formula & space group & system & theory & remark & CBM effective mass [m₀] \\
\hline
Tl3AsSe2S & Cm & +0.8% uniaxial strain along [001] & PBE & - & 0.35 \\
rhombohedral ordered Si₀.₅Ge₀.₅ & R-3m, #166 & +1.5% uniaxial deformation along [0001] & LDA & doubtful: the gap is so narrow that the bands may be inverted & 0.18 \\
monoclinic O₂SSeSr₂ & Cc, #9 & +3% equibiaxial strain in (001), other strain components zero & PBE+D4 & - & 0.76 \\
ordered MgBr₁.₅Cl₀.₅ & - & free-standing 2D crystal & GLLB-SC & - & 0.40 \\
Al4MgZnO8 & F-43m & - & PBE & - & 0.35 \\
B1 HNa & - & -1.2% uniaxial deformation along [001] & TPSS & - & 0.48 \\
orthorhombic ordered Ba₀.₅Sr₀.₅ZrO₃ & Amm2, #38 & biaxial ε_∥ = +1.2%, (001) plane & r2SCAN & - & 0.57 \\
orthorhombic ordered AlP₀.₂₅As₀.₅Sb₀.₂₅ & Amm2, #38 & - & PBE & - & 0.29 \\
trigonal SeSnSr₃ & P3m1, #156 & - & PBE & - & 0.17 \\
TaVO5 & P21/m & - & PBEsol & doubtful & 2.95 \\
trigonal Ge₂SbScTe₅ & P3m1, #156 & - & LDA & doubtful: the gap is so narrow that the bands may be inverted & 0.12 \\
monoclinic SSeW & Cm, #8 & - & LDA & doubtful & 0.47 \\
orthorhombic HfO₆Si₂ & C222, #21 & -2% uniaxial deformation along [010] & PBE & - & 0.57 \\
trigonal Al₂GaO₉Y₃ & P-3m1, #164 & - & PBE & - & 0.48 \\
SiAs2O7 & P63/m & - & PBE & - & 0.55 \\
LiSbHf2O6 & I-42m & at 8 GPa & PBE & - & 0.46 \\